Calculated properties

[PBEsol on r2SCAN+rVV10 geometries] Pca2_1 HfO₂ (111) slab in vacuum (5 cation layers), polar axis c, with 3 HCl taken up on each face per 45 Å² cell (remark: not checked against measurements): bulk energy difference ΔE, parent phase minus monoclinic (P21/c) phase = 60.0 meV per cation
[CCSD(T)//ωB97X-D3(BJ)] gas-phase GeCl₂⁺ production via e⁻ + GeCl₂(C₂H₄) → GeCl₂⁺ + C₂H₄ + 2e⁻ (remark: not checked against measurements): Eth (thermochemical, 0 K) = 10.38 eV
[r2SCAN-D4/SMD//B3LYP-D4] aqueous reaction HF + H13FSi9 (SMILES F[Si]12[SiH2][SiH]3[SiH2][SiH]([SiH2][SiH]1[SiH2]3)[SiH2]2) → H14F2Si9 (SMILES F[Si]1(F)[SiH2][SiH]2[SiH2][SiH2][SiH2][SiH]([SiH2]2)[SiH2]1), undissociated molecules at 1 mol/L in pure water, no explicit solvent (remark: checked against only a few measurements; the continuum hydrates HF too weakly): reaction Gibbs energy ΔrG at 25 °C = -103.6 kJ/mol
[PBEsol with a finer k-mesh on r2SCAN+rVV10 geometries] a shorted capacitor of tetragonal (P4mm) BaTiO3 (001) between SrO-ended SrRuO3(001) electrodes, 17 cation planes thick, ending in TiO2, cubic perovskite SrRuO3 strained to fit the film, abrupt single-domain model, with Hf in place of all the outermost cations at its top interface, at the top electrode (remark: the same calculation in r2SCAN+rVV10 missed its lab check; a band edge may be pinned at the Fermi level; includes any change in the interface's bonding): change in the interfacial barrier EC − EF on ferroelectric switching (P away from minus toward the electrode) = 0.59 eV
[ωB97M-V//ωB97X-D3(BJ)] gaseous GaMe2(OSiMe3), name: dimethyl(trimethylsiloxo)gallium: Ga 4p contribution to the orbital occupied by the extra electron at the optimized anion geometry = 46 %, Ga 4s contribution to the orbital occupied by the extra electron at the optimized anion geometry = 19 %, C 2p contribution to the orbital occupied by the extra electron at the optimized anion geometry = 10 %, H 1s contribution to the orbital occupied by the extra electron at the optimized anion geometry = 6 %, C 2s contribution to the orbital occupied by the extra electron at the optimized anion geometry = 4 %, O 2p contribution to the orbital occupied by the extra electron at the optimized anion geometry = 4 %
[ωB97M-V//r2SCAN+rVV10] Ge(100)-(2×1) with one OH and one H per dimer, all OH on the same side of the dimer row, reaction O-H* + SiH3(NiPr2) → O-SiH3* + HNiPr2 (first ligand exchange), 1.28 nm² cell (remark: r2SCAN+rVV10 missed its lab check on barriers; a higher saddle may lie on the way; the by-product is still bonded): reverse barrier from the adsorbed products = 0.42 eV
[optB86b-vdW] 5-layer stack of BN in Ab Bc Ab Ba Cb stacking, sites lettered from the bottom, anions in capitals (remark: not checked against measurements): valence-band maximum (VBM) vs. vacuum above the slab = -6.008 eV, energy of the conduction band bottom with the top-side vacuum level set to zero = -1.884 eV
[RPBE on r2SCAN geometries] the intrinsic stacking fault on (111) in a random fcc Ag0.75Mg0.25 alloy, without segregation (remark: the same calculation in r2SCAN missed its lab check): excess energy of the fault per unit area = 4.9 mJ/m²
[optB88-vdW//rev-vdW-DF2] CH₃CHCH* → CH₃CCH* + H* on the Al-terminated RuAl(100) surface (remark: the same calculation in rev-vdW-DF2 missed its lab check): energy barrier for the surface reaction from the adsorbed initial state = 1.12 eV
[ωB97M-V/SMD//B3LYP-D4] third intermediate in the aqueous cleavage of the Si-O bond of SiF3-OSiH3 (a cluster model of SiO2) by HF2⁻, 3 further explicit waters, etchant at 1 mol/L, associative path; at this point: adduct: Wiberg bond index of the Si–O bond to the leaving group = 0.39, intrinsic atomic orbital partial charge on the central silicon atom = 2.00 e, q_IAO(leaving O) = -0.85 e
[rev-vdW-DF2 with HSE06 band edges] 2H-molybdenum(IV) selenide (space group P6₃/mmc, no. 194), interstitial tantalum (Taᵢ), with the pure elements as reservoirs (remark: a lower state may be missing; not checked against measurements): midgap formation energy = 4.44 eV, defect charge state q (EF at midgap) = 2 e
[r2SCAN with semicore states] amorphous indium gallium oxide with an atomic In:Ga ratio of 3:1, O atom (bonded to 3 In and 1 Ga at 2.06 to 2.22 Å), defect-free, quenched sample 2 (remark: such values missed their lab check; a learned potential made the glass): ¹⁷O quadrupole coupling constant (C_Q) = -2.78 MHz
[transition-state theory on r2SCAN+rVV10] bare TiN(100), tetrakis(dimethylamido)hafnium adsorbed on a full inhibitor layer of acetylacetone (enol) (bound by Hacac → C5H7O2* + ½ H2; 3.4 per nm²), less one molecule per cell,, 1.78 nm² cell, gas at 10 Pa (remark: not checked against measurements; with estimated vibrations): base-10 logarithm of the equilibrium fractional coverage of the intact adsorbate at 250 °C, without reactions = -8.4
[r2SCAN+rVV10 on rescaled rev-vdW-DF2 geometries] Al-terminated θ-CuAl₂(001) with subsurface interstitial O, the most weakly bound atom of an adsorbed layer of 9.6 O atoms/nm² (7 per cell), with the others left on the surface, most stable site 2.15 to 5 Å deep (remark: the same calculation in rev-vdW-DF2 missed its lab check on pure metals; the layer reconstructs the surface, and other reconstructions may be lower; a whole plane shifted sideways, so it may depend on the slab's size): energy relative to the adsorbed state O* = 0.39 eV
[ωB97X-D3(BJ)] the gas-phase reaction MoOF4 + Si(OOH)(OSiH3)3 → Mo(OOSi(OSiH3)3)(OH)F4, second reactant: a molecular model of a hydroperoxide; surface modeled: silica: Hirshfeld partial charge on the Mo atom of the first reactant = 1.13 e, second reactant's reacting H–O bond length = 0.97 Å, MBO(H–O) for the reacting bond in the second reactant = 0.96
[LDA] wurtzite-structure ZnO with 41.7% of its cation sites occupied by Ca, stress-free, one quasi-random Zn28Ca20O48 cell (remark: not checked against measurements): ε11^S (static, ⊥ c) = 8.57, static dielectric constant along c at fixed strain = 12.39
[HSE06-D3(BJ)//r2SCAN+rVV10] amorphous Si₃N₄ with 4.3×10¹⁴ cm⁻² NH₂ and 4.3×10¹⁴ cm⁻² NH, tetrakis(dimethylamido)molybdenum adsorbed on a full inhibitor layer of acetic acid (bound by AcOH + NH2* → C2H3O2* + NH3; 4.3 per nm²), 1.16 nm² cell (remark: not checked against measurements; one patch of a glass that a learned potential made; the slab has a lower form): E_ads of the molecule (negative = bound) = -0.74 eV
[r2SCAN+rVV10//rev-vdW-DF2] atomic Cl on Ir(111) (remark: the same calculation in rev-vdW-DF2 missed its lab check on binding energies): Gibbs adsorption energy within the harmonic approximation at 200 °C and 10 Pa = -2.39 eV, Gibbs adsorption energy within the harmonic approximation at 300 °C and 10 Pa = -2.19 eV, Gibbs adsorption energy within the harmonic approximation at 400 °C and 10 Pa = -1.98 eV
[RPBE on rescaled PBEsol geometries] nickel disilicide (NiSi₂), non-close-packed step running along [112̄] on the (111) surface, fluorite structure, unreconstructed, terrace ending in a whole Si-Ni-Si layer, one layer high, from the vicinal (021) surface with terraces 3.8 Å wide, lowest-energy edge termination in PBEsol at midway chemical potentials, whose least coordinated atom is Si with 6 neighbours, with 1 more Si atom per period than the crystal and its terraces would have (remark: such dipoles came out smaller than the few measured ones): step-edge dipole p_step per unit cell along the step (positive if the work function drops) = -0.212 D
[HSE06-D3(BJ)//r2SCAN+rVV10] monolayer WS2, etch step ClF3(g) → ClF2 (near the surface, with no covalent bond to it) + F (on 1 S), where the ClF2 is held as an anion (ClF3 breaking its Cl-F bond), 1.39 nm² cell (remark: not checked against measurements): Ea (from the adsorbed state) = 0.77 eV, transition-state energy relative to the separated reactants = 0.44 eV, reverse barrier height = 0.69 eV, overall activation energy (maximum energy increase from any state to any subsequent state) = 0.77 eV
[B2GP-PLYP-D3(BJ)//ωB97X-D3(BJ)] electron attachment to an isolated YCl₂(NCO) molecule with dissociation into neutral YCl₂ and the NCO⁻ anion (remark: not checked against measurements): Eth (thermochemical, 0 K) = 1.78 eV
[RPBE//rev-vdW-DF2] C₂H₆* dissociation to 2 CH₃* on the Al/Ir termination of IrAl(110) (remark: not checked against measurements): reaction energy relative to isolated adsorbed species, without coadsorbate interactions = 0.64 eV
[r2SCAN+rVV10] methylated amorphous SiO2 (a model of SiOCH), with 2.8 Si-CH3 and 1.4 OH per nm², reaction O-H* + MoO2Cl2 → O-MoO2Cl* + HCl at a full inhibitor layer of acetylacetone (enol) (bound by Hacac + OH* → C5H7O2* + H2O; 0.7 per nm²), 1.45 nm² cell (remark: one patch of a glass that a learned potential made; the slab may have a lower form): reacting H-Cl distance at the transition state = 1.40 Å, reacting Mo-O distance at the transition state = 2.03 Å, reacting O-H distance at the transition state = 1.48 Å, reacting Mo-Cl distance at the transition state = 2.67 Å
[HSE06 on r2SCAN geometries] carborundum (SiC) (space group P6₃mc, no. 186), (4,2) single Shockley-type stacking fault on (0001), 6H polytype, Zhdanov numbers counted towards the Si face, under 2% compressive biaxial strain in the plane, repeated every 45 Å (remark: not checked against measurements; a shift away from the gap comes only from the repetition): calculated band-gap shrinkage = 0.180 eV, VBM shift relative to the perfect crystal = -0.004 eV, ΔEc relative to the perfect crystal (positive = higher in energy) = -0.184 eV
[HSE06 on r2SCAN geometries] amorphous In-Ga-Zn oxide (In:Ga:Zn = 2:3:1), Ga atom (neighbours O at 1.83, 1.85 and 1.93 Å; nearest metal Ga at 2.89 Å; 1.81 Å from the defect) with the most spin in its sphere at an O vacancy holding one H (charge 0; as H on metal; the missing O was bonded to 1 In and 2 Ga; nearest metals Ga at 1.8 Å, Ga at 1.9 Å, In at 2.2 Å, Ga at 3.5 Å and Ga at 3.8 Å) (remark: a learned potential made the glass; this form is never the stable one in HSE06): integrated s spin density within the atom's PAW sphere = 0.078 electrons, α minus β p-electron population in the atom's PAW sphere = 0.091 electrons, spin-up minus spin-down d occupation in the atom's PAW sphere = 0.011 electrons
[PBEsol] interstitial B in a stack of amorphous SiO₂ sandwiched between Ru(0001) electrodes, with an excess of 1.1 O per nm², 1.4 Å from the electrode's outer plane at interface 1, 10.5×10¹³ per cm² (remark: one site in one model; only its sign was checked against measurements): change in the barrier to electrons at the gate electrode (positive when the effective work function goes up) = -0.32 eV
[HSE06] sapphire (aluminum(III) oxide), phosphorus incorporated on the oxygen sublattice (PO), net spin 0 μB at charge +3 and 1 μB at charge +2, in a metastable form at charge +2 (remark: it has rearranged away from the named sites; one charge is never the lowest (negative U); such values missed their lab check): Franck–Condon energy EFC in final charge state +3, from the ground-state geometry of initial charge state +2 = 1.53 eV, Huang–Rhys factor in charge state +3, starting from the geometry of charge state +2 = 34, effective phonon energy at charge +3, +3/+2 configuration coordinate = 38 meV, Franck–Condon energy EFC in final charge state +2, from the ground-state geometry of initial charge state +3 = 1.96 eV, Huang–Rhys factor in charge state +2, starting from the geometry of charge state +3 = 35, effective phonon energy at charge +2, +3/+2 configuration coordinate = 50 meV
[ωB97M-V without VV10//ωB97X-D3(BJ)] gaseous LaCl, name: lanthanum monochloride (remark: a ground state's spin is unsure; spin-contaminated): permanent electric dipole moment = 3.66 D
[ωB97X-D3(BJ)] gaseous SFCl⁻, doublet, anion of: chlorofluorosulfur: S Hirshfeld charge = -0.16 e, F Hirshfeld charge = -0.30 e, Cl Hirshfeld charge = -0.53 e, Hirshfeld spin density on S = 0.78, Hirshfeld spin density on F = 0.10, Hirshfeld spin density on Cl = 0.12
[PBEsol on r2SCAN geometries] an extra Co atom in fluorosilicate glass (SiOF) with 7% F, charge +1, Fermi level at mid-gap, mean over cells' lowest sites (remark: not checked against measurements; the glass is a bond-switching model): dissolution energy relative to bulk Co = 3.63 eV, incorporation energy relative to an isolated Co atom = -2.19 eV
[scalar-relativistic ωB97M-V] free pair of neutral potassium and osmium atoms, lowest electronic state found, head-on collision, by centre-of-mass energy (remark: not checked against measurements): minimum interatomic separation R_min in a collision at 300 eV = 0.844 Å, minimum interatomic separation R_min in a collision at 1000 eV = 0.613 Å, minimum interatomic separation R_min in a collision at 3000 eV = 0.4339 Å
[DD-RSH-CAM] rutile germanium(IV) oxide (space group P4₂/mnm, no. 136), magnesium incorporated on the germanium sublattice (MgGe): full width at half maximum of the emission band at room temperature for electron capture at charge -1 = 0.79 eV